DFT results

Compound, Space group, Theory, Real part of the dielectric constant at a wavelength of 633 nm, Imaginary part of the dielectric function at 633 nm
Zr2SbAs, "R3m, No. 160", r2SCAN meta-GGA, 5.7, 21
Y2CuGe3, Pmm2, r2SCAN meta-GGA, -0.32, 23
HfNb2Ga4, I4/mmm, r2SCAN meta-GGA, 3.3, 19
Ga6Ir4Ba, "P-6m2, No. 187", r2SCAN meta-GGA, -8.3, 22
MoTaHf, "I4mm, No. 107", r2SCAN meta-GGA, 8.6, 25
PdNiV6, "Pm-3, No. 200", r2SCAN meta-GGA, -15, 40
SnMgPr, "I4/mmm, No. 139", r2SCAN meta-GGA, 5.9, 15
La2Mg3Ru2, C2/m, r2SCAN meta-GGA, -1.3, 24
AuGe2Te2, "C2/c, No. 15", r2SCAN+rVV10, 8.5, 21
SnAlGa5, "P4/mmm, No. 123", r2SCAN meta-GGA, -52, 23
Nb3C2As, "P63/mmc, No. 194", r2SCAN meta-GGA, -8.2, 29
Pd9AgBi2, P4/mmm, r2SCAN meta-GGA, -8.3, 30